DFT results

compound; symmetry; theory; result
GaAl2BP4; Cm; HSE06@PBE; calculated Eg 0.96 eV
In3ScO6; R32; SevenNet-0 (machine-learned potential); heat of formation -2.08 eV/atom